We ran LDA on CuAgAl₂Se₄ [I4̄] (1 + 1 superlattice) and found that its conduction-band effective mass is 0.10 mₑ.
When HfZrSnSiO₈ [Pmm2] (2 + 2 superlattice) is calculated with PBE, the conduction-band effective mass is 0.62 mₑ.
We ran PBEsol on Al2LaYO6 [R-3] (2 + 2 superlattice) and found that its conduction-band effective mass is 1.66 mₑ.
When chalcopyrite copper aluminum diselenide is calculated with PBE, the conduction-band effective mass is 0.11 mₑ.
When NbN (niobium nitride) [I4₁md] is calculated with PBEsol (remark: doubtful: the gap is so narrow that the bands may be inverted), the conduction-band effective mass is 0.47 mₑ.
When ordered Zn₀.₅Cd₀.₅Te [P3m1] (1 + 1 superlattice) is calculated with PBE, the conduction-band effective mass is 0.06 mₑ.
We ran PBEsol on chalcopyrite ZnGeP2 [I-42d] and found that its conduction-band effective mass is 0.35 mₑ.
We ran PBEsol on Bi2ScAlO6 [R3] (2 + 2 superlattice) and found that its conduction-band effective mass is 0.59 mₑ.